DFT results

FeSi-type ruthenium monosilicide (P213), chromium interstitial (Cr_i) by r2SCAN -> Bader charge on Cr for defect charge state q = +4 0.18 e, Bader charge on Cr for defect charge state q = +3 0.31 e
CuAu-ordered GaAlAs2, chromium interstitial (Cr_i), ordered phase of the alloy by r2SCAN -> Bader charge on Cr for defect charge state q = +1 0.75 e, Bader charge on Cr for defect charge state q = 0 0.71 e
monoclinic ZrO2 (P21/c), interstitial Cr by r2SCAN -> Bader charge on Cr for defect charge state q = +5 2.08 e, Bader charge on Cr for defect charge state q = +4 1.93 e, Bader charge on Cr for defect charge state q = +3 1.74 e, Bader charge on Cr for defect charge state q = +2 1.39 e, Bader charge on Cr for defect charge state q = +1 1.13 e, Bader charge on Cr for defect charge state q = 0 0.97 e
InAl7N8 (Cm), aluminum-site chromium (CrAl), chemically ordered alloy, 4b site, 4 N neighbors, mean bond length 1.89 Å by r2SCAN -> Bader charge on Cr for defect charge state q = +3 1.90 e, Bader charge on Cr for defect charge state q = +2 1.83 e, Bader charge on Cr for defect charge state q = +1 1.74 e, Bader charge on Cr for defect charge state q = 0 1.57 e, Bader charge on Cr for defect charge state q = -1 1.27 e
rhombohedral aluminium fluoride, chromium interstitial (Cr_i) by r2SCAN (remark: the guest may have taken a host atom's site; may be far off, from a poor partition) -> Bader charge on Cr for defect charge state q = +3 2.06 e, Bader charge on Cr for defect charge state q = -1 0.68 e, Bader charge on Cr for defect charge state q = -2 -0.13 e